Simulation summary

Pd₂Si (#139) by r2SCAN => shear modulus 45 GPa, modulus of elasticity 124 GPa
Ga₃₂MgBa₇O₅₆ (#5) by r2SCAN => V/N 14.7 A^3/atom
BaGe2P2 (P42mc) by HSE06 => B (HSE06) 54 GPa, modulus of rigidity from HSE06 35 GPa, HSE06 Young's modulus 86 GPa
La₄O (#221) by r2SCAN+rVV10 => maximum on-site magnetic moment 0.08 Bohr magnetons, net magnetization 0.03 T, magnitude of the spin polarisation P at the Fermi energy 7 %
CuZr₂ (20-1) (#12) by r2SCAN => electron work function 3.77 eV
NiRb₂O₂ (#139) by r2SCAN => E_f -1.30 eV/atom
SbSiTe₃ (#148) by the study of doping limits (r2SCAN+rVV10, against HSE06's band edges) => p-type doping limit above the VBM -0.53 eV
HgAg₂GeTe₂S₂ (112) (#42) by r2SCAN+rVV10 => surface energy 0.38 J/m^2